Simulation summary

TiNbB2 (space group P4/mmm) (on the lattice of TiNbC2) was studied in PET-MAD-S 1.6 (machine-learned potential), where its K_0 equals 260 GPa.
Within r2SCAN, FeCaH₃ (space group Pm3̄m) is found to have a magnetic moment per atom of 0.20 μB/atom.
Within PBE+SOC, In₂Fe₄NbTa (space group R3̄m) (-1.2% (0001) biaxial strain) (remark: doubtful) is found to have a density of electronic states g(E) within roughly 0.2 eV on either side of the Fermi level of 0.193 states/eV per atom.
Within r²SCAN+rVV10, GeAl₂Te₄ (space group R3̄m) is found to have a calculated bandgap energy of 0.00 eV.